Calculated properties

At the r²SCAN level, the (010) surface of CuCdGaS3 [Cm] (3.8 Å film) shows an electron affinity of 3.46 eV.
At the DD-r2SCANH level, the Co_Ge defect in Y2GeO5 [C2/c, #15] (substituted fraction x = 1/4) shows a theoretical gap between filled and empty levels of 4.795 eV, a net spin moment of the cell of 5 μB and a largest spin moment on one atom of 3.320 μB.
According to PBEsol, Ta substituting for Nb (next to 3 Nb, 1 Ru and 12 V) in Nb3V8Ru [R3m] (11.1% Ta) has a density of states within about 0.4 eV of the Fermi level of 0.903 states/eV per atom.
At the r²SCAN level, the Sb_Se defect in Y4SiAs2Se [I-4m2, #119] (substituted fraction x = 1/8) shows a lattice constant a of 5.833 Å, a lattice constant c of 11.68 Å, a mean distance from the doped site to its 6 nearest neighbours of 2.975 Å and a change in volume per atom of 0.806 %.
According to PBEsol, Ba2Co2SiGe [Imma] has a density of 5.393 g/cm³, a mean distance to the nearest neighbour of 2.588 Å, a lattice constant a of 5.577 Å, a lattice constant b of 5.581 Å, a lattice constant c of 19.52 Å and a mean distance from Si to its 4 nearest neighbours of 2.243 Å.
At the PBEsol level, the Er_V defect (12-fold site) in V3B2 [P4/mbm, #127] (substituted fraction x = 1/18) shows a substitution energy of 4.22 eV.
At the HSE06 level, the Zr_In^{0} defect in Zr2PdCu3In2 [P-4m2, #115] (supercell size: 32 atoms) shows a density of states within about 0.4 eV of the Fermi level of 0.277 states/eV per atom.
At the PBEsol level, a (100) slab of HfNb2Si2 (≈10-Å-thick layer with the outermost Nb substituted by Ta, indices in the ordered crystal's lattice basis) shows a mean distance to the nearest neighbour of 2.552 Å, a height between the outermost atoms of 8.690 Å and a distance from a replaced site to the nearest atom of the rest of the film of 2.541 Å.